compound & case & method & remark & result \\
\hline
Ni at the Σ13 (31-40)[0001] symmetric tilt grain boundary in hcp Ru & solute on the Ru site 0.6 Å away from the interface plane, boundary area of 0.83 nm² per solute atom & r²SCAN & this method missed its lab check & segregation energy from a substitutional site in bulk Ru (negative if bound) -0.63 eV \\
Pt-doped Ru(0001)/bcc Ta(110) coincidence interface & solute on the most compressed Ru site, 1 solute per 0.76 nm², 6:5 surface-cell match, 19.5° rotation, Ta strained 0.2% and -1.8% & r²SCAN & not checked against measurements; an idealized interface, with no sites tried inside the Ta & segregation energy from a substitutional site in bulk Ru (negative if bound) -0.02 eV \\
Pd at the coincidence interface of Ru(0001) with N-terminated TiN(111) & substituting for Ru 0.8 Å from the interface plane, one solute atom per 1.01 nm², matched at 16:13 surface cells, rotated by 13.9°, TiN strained by 0.3% and 0.3% & r²SCAN & not checked against measurements; an idealized interface, with no sites tried inside the TiN & segregation energy from a substitutional site in bulk Ru (negative if bound) -0.36 eV \\
Si dopant at the coincidence-matched Ru(0001)–Ti(0001) heterointerface & area per solute 1.01 nm², surface cell ratio 16:13, relative rotation 13.9°, residual Ti strain 2.2% / 2.2% & GGA-PBEsol & not checked against measurements; an idealized interface, with no sites tried inside the Ti; a lower structure may exist & segregation energy from a substitutional site in bulk Ru (negative if bound) (most stable site) -0.64 eV \\
aluminum at the coincidence-lattice interface between Ru(0001) and the N-terminated (000-1) face of wurtzite-structure AlN & solute replacing Ru, d = 1.0 Å from the interface plane, solute density 1/0.76 nm⁻², coincidence cell 4:3, twist 30°, ε(AlN) = 0.5%, 0.5% & r²SCAN & not checked against measurements; an idealized interface, with no sites tried inside the AlN & segregation energy from a substitutional site in bulk Ru (negative if bound) -0.59 eV \\
titanium segregated at the Ru(0001)∥O-terminated α-quartz SiO2(0001) coincidence interface & solute replacing Ru, d = 0.7 Å from the interface plane, solute density 1/0.82 nm⁻², coincidence cell 13:4, twist 13.9°, ε(SiO2) = -0.9%, -0.9% & r²SCAN & not checked against measurements; an idealized interface, with no sites tried inside the SiO2 & segregation energy from a substitutional site in bulk Ru (negative if bound) -2.34 eV \\
aluminum segregated at the Ru(0001)∥Si-terminated 3C-SiC(111) coincidence interface & solute replacing Ru, d = 1.2 Å from the interface plane, solute density 1/0.76 nm⁻², coincidence cell 4:3, twist 30°, ε(SiC) = 1.4%, 1.4% & r²SCAN & not checked against measurements; an idealized interface, with no sites tried inside the SiC & segregation energy from a substitutional site in bulk Ru (negative if bound) -0.23 eV \\